First-principles data

We ran LDA on Au1 Y4 Zn1 (P4/mmm) and found that its near-Fermi-level density of states (DOS, window half-width ≈ 0.2 eV) is 1.496 states/eV per atom. When Cd1 Si1 Sr1 (I-4m2) is calculated with HSE06, the near-Fermi-level density of states (DOS, window half-width ≈ 0.2 eV) is 0.400 states/eV per atom, the Hill shear modulus is 26.75 GPa, the isotropic Young's modulus in the Voigt–Reuss–Hill (VRH) scheme is 67.37 GPa, the C11 is 71.01 GPa, the C12 is 36.20 GPa and the C13 is 24.13 GPa. We ran MS1 on half-Heusler MgPtSb and found that its near-Fermi-level density of states (DOS, window half-width ≈ 0.2 eV) is 0.400 states/eV per atom and its mean magnitude of the group velocity on the Fermi surface is 8.323 10⁵ m/s. We ran PBEsol on Co1 Ti5 (P4/mmm) and found that its near-Fermi-level density of states (DOS, window half-width ≈ 0.2 eV) is 1.235 states/eV per atom, its spin polarization P close to the Fermi level is -1.87 % and its maximum atom-resolved spin moment is 0.241 μ_B. We ran r2SCAN+rVV10+SOC on Se1 Te1 Ti1 (C2/m) (on the lattice of HfSeTe) and found that its near-Fermi-level density of states (DOS, window half-width ≈ 0.2 eV) is 0.321 states/eV per atom. When delta′-NbN (P63/mmc) (-1.6% uniaxial strain along [0001]) is calculated with LDA, the near-Fermi-level density of states (DOS, window half-width ≈ 0.2 eV) is 0.210 states/eV per atom, the mean magnitude of the group velocity on the Fermi surface is 5.135 10⁵ m/s, the energy relative to the unstrained structure is 5.191 meV/atom and the applied uniaxial stress (σ > 0 for tension) is -9.757 GPa. When Al3 Mg1 Zn2 (Cmmm) (on the lattice of MgZn2Ga3) is calculated with OFR2, the near-Fermi-level density of states (DOS, window half-width ≈ 0.2 eV) is 0.352 states/eV per atom. We ran LDA on Sn2GePb7 (R3m) and found that its near-Fermi-level density of states (DOS, window half-width ≈ 0.2 eV) is 0.227 states/eV per atom. When Co1 Cu1 (Pm-3m) is calculated with HISS, the near-Fermi-level density of states (DOS, window half-width ≈ 0.2 eV) is 0.341 states/eV per atom, the spin polarization P close to the Fermi level is -33.73 % and the maximum atom-resolved spin moment is 2.474 μ_B. When Mo4 Sc1 Ti1 (F-43m) is calculated with PBEsol, the near-Fermi-level density of states (DOS, window half-width ≈ 0.2 eV) is 0.768 states/eV per atom, the Hill shear modulus is 62.25 GPa, the isotropic Young's modulus in the Voigt–Reuss–Hill (VRH) scheme is 168.3 GPa, the C11 is 255.6 GPa, the C12 is 156.9 GPa and the C44 is 72.69 GPa. When Ag3 Ge1 (Pm-3m) is calculated with rSCAN, the near-Fermi-level density of states (DOS, window half-width ≈ 0.2 eV) is 0.303 states/eV per atom and the mean magnitude of the group velocity on the Fermi surface is 10.96 10⁵ m/s. We ran r²SCAN on B2 V2 Zr1 (I4/mmm) and found that its near-Fermi-level density of states (DOS, window half-width ≈ 0.2 eV) is 0.461 states/eV per atom, its ħω_p (directional average) is 4.886 eV, its in-plane Drude plasma frequency is 4.976 eV, its c-axis Drude plasma frequency is 4.702 eV, its product of resistivity and electron mean free path, averaged over directions is 11.08 10⁻¹⁶ Ω m² and its in-plane ρ_0 × λ (⊥ c) is 10.66 10⁻¹⁶ Ω m². When Ir1 Ru1 (P3m1) is calculated with r²SCAN, the near-Fermi-level density of states (DOS, window half-width ≈ 0.2 eV) is 0.846 states/eV per atom, the ħω_p (directional average) is 8.767 eV, the in-plane Drude plasma frequency is 9.547 eV, the c-axis Drude plasma frequency is 6.949 eV, the product of resistivity and electron mean free path, averaged over directions is 4.772 10⁻¹⁶ Ω m² and the in-plane ρ_0 × λ (⊥ c) is 4.003 10⁻¹⁶ Ω m². When Pd3Ni3GeSi2 (P-6) is calculated with LDA, the near-Fermi-level density of states (DOS, window half-width ≈ 0.2 eV) is 0.268 states/eV per atom. When Al1 Co2 Si1 (Fm-3m) (-0.8% biaxial strain in the (110) plane) is calculated with HSE06, the near-Fermi-level density of states (DOS, window half-width ≈ 0.2 eV) is 0.192 states/eV per atom, the spin polarization P close to the Fermi level is 29.55 %, the maximum atom-resolved spin moment is 0.904 μ_B, the energy relative to the unstrained structure is 1.804 meV/atom and the ⟨σ_∥⟩ (tension positive) is -3.647 GPa. When Au1 In1 N2 Zr4 (P-6m2) is calculated with r²SCAN, the near-Fermi-level density of states (DOS, window half-width ≈ 0.2 eV) is 0.423 states/eV per atom. When GdSnAl3 (I4mm) is calculated with LDA+U, the near-Fermi-level density of states (DOS, window half-width ≈ 0.2 eV) is 0.597 states/eV per atom, the spin polarization P close to the Fermi level is 16.74 % and the maximum atom-resolved spin moment is 6.966 μ_B. We ran LDA (VWN) on φ-AgIn2 (I4/mcm) (-3% biaxial strain in the (001) plane, other dimensions held) and found that its near-Fermi-level density of states (DOS, window half-width ≈ 0.2 eV) is 0.370 states/eV per atom. We ran rSCAN on Cu1 Zn2 Zr1 (F-43m) (on the lattice of ZrAuZn2) and found that its near-Fermi-level density of states (DOS, window half-width ≈ 0.2 eV) is 0.370 states/eV per atom and its mean magnitude of the group velocity on the Fermi surface is 6.408 10⁵ m/s. When Ga2 N2 Nb1 Ti3 (P3m1) is calculated with AM05, the near-Fermi-level density of states (DOS, window half-width ≈ 0.2 eV) is 0.489 states/eV per atom. When Ge2 Hf1 Ta2 Zr1 (I4mm) is calculated with optB86b-vdW, the near-Fermi-level density of states (DOS, window half-width ≈ 0.2 eV) is 0.468 states/eV per atom. When Cu1 La1 Te1 (P-6m2) (on the lattice of LaPdTe) is calculated with LDA, the near-Fermi-level density of states (DOS, window half-width ≈ 0.2 eV) is 0.304 states/eV per atom and the mean magnitude of the group velocity on the Fermi surface is 3.340 10⁵ m/s. When Hf1 Se2 Te2 Zr1 (P2/m) (on the lattice of ZrTiSe2Te2) is calculated with LDA, the near-Fermi-level density of states (DOS, window half-width ≈ 0.2 eV) is 0.245 states/eV per atom. We ran PBEsol on Al3 Au1 Pd2 (P4/mmm) and found that its near-Fermi-level density of states (DOS, window half-width ≈ 0.2 eV) is 0.256 states/eV per atom, its Hill shear modulus is 40.52 GPa, its isotropic Young's modulus in the Voigt–Reuss–Hill (VRH) scheme is 112.2 GPa, its C11 is 181.4 GPa, its C12 is 154.5 GPa and its C13 is 148.7 GPa. We ran PBEsol on Ti2CAs (R-3m) and found that its near-Fermi-level density of states (DOS, window half-width ≈ 0.2 eV) is 0.773 states/eV per atom, its mean magnitude of the group velocity on the Fermi surface is 3.026 10⁵ m/s, its Hill shear modulus is 46.17 GPa, its isotropic Young's modulus in the Voigt–Reuss–Hill (VRH) scheme is 127.1 GPa, its ħω_p (directional average) is 4.391 eV and its in-plane Drude plasma frequency is 4.874 eV. We ran HSE06 on InCu4Sn (F-43m) and found that its near-Fermi-level density of states (DOS, window half-width ≈ 0.2 eV) is 0.196 states/eV per atom. We ran HSE06 on Ag1 Ga1 Ti1 (P4/nmm) and found that its near-Fermi-level density of states (DOS, window half-width ≈ 0.2 eV) is 0.507 states/eV per atom. We ran HSE06 on Al2 As1 Ga1 N2 (P3m1) and found that its near-Fermi-level density of states (DOS, window half-width ≈ 0.2 eV) is 0.136 states/eV per atom. We ran r²SCAN on PdPtNi2GeSi (P4mm) (-2.4% uniaxial strain along [110]) and found that its near-Fermi-level density of states (DOS, window half-width ≈ 0.2 eV) is 0.177 states/eV per atom, its energy relative to the unstrained structure is 6.029 meV/atom and its applied uniaxial stress (σ > 0 for tension) is -6.288 GPa. When Hf2 N4 Ta1 Zr1 (P3m1) is calculated with HSE06, the near-Fermi-level density of states (DOS, window half-width ≈ 0.2 eV) is 0.294 states/eV per atom. When L12-ordered Au3Cu (-1% biaxial strain in the (110) plane) is calculated with mBEEF (remark: doubtful: the k-mesh, or the interpolation on it, may be too coarse), the near-Fermi-level density of states (DOS, window half-width ≈ 0.2 eV) is 0.290 states/eV per atom and the mean magnitude of the group velocity on the Fermi surface is 8.544 10⁵ m/s. We ran LDA on infinite-layer LaNiO2 (-2.4% biaxial strain in the (001) plane, other dimensions held) and found that its near-Fermi-level density of states (DOS, window half-width ≈ 0.2 eV) is 0.308 states/eV per atom, its mean magnitude of the group velocity on the Fermi surface is 5.125 10⁵ m/s and its maximum atom-resolved spin moment is 0.000 μ_B.